First-principles data

With DFT (r2SCAN), we obtain for a Ga atom (bonded to 4 O at 1.85 to 1.89 Å) in amorphous InGaZnO4 (defect-free, melt-quenched sample 1) (remark: such values missed their lab check; a learned potential made the glass) a ⁷¹Ga quadrupolar coupling constant C_Q of 12.8 MHz and an asymmetry parameter η of the electric field gradient tensor of 0.36.